RPBE//r²SCAN+rVV10 gives the etch step (*O)3Si(OH) + HF(g) + HF(g) → (*O)2SiF(OH) + *OH + HF(g) (HF breaking the Si-O back bond, with a second HF as the proton's relay) on silylated a-SiO2 (OSiMe3: 2.1 nm⁻², OH: 2.1 nm⁻²) (reaction site: Si, initial bonds to O: 1.60, 1.61, 1.62 and 1.65 Å, bond broken: 1.60 Å, cell area: 1.45 nm²) (remark: not checked against measurements; one patch of a glass that a learned potential made; one site of one small amorphous model) a co-adsorption energy of both molecules before reaction (negative if bound) of -0.30 eV, a reaction energy (from the separated reactants to the separated products) of 1.12 eV, a reaction energy (from the separated reactants to the separated products, at the best site found) of -0.64 eV and a reaction energy (from the separated reactants to the adsorbed products, before desorption) of 0.99 eV.